hybrid DFT (HSE06) gives interstitial H in amorphous In-W-Zn oxide (In:W:Zn = 3:1:2) (remark: a learned potential made the glass; not checked against measurements) a standard deviation among sites of the energy of the hydroxyl form with two neighbouring trapped electrons minus that of the hydride form in the -1 charge state of 0.41 eV.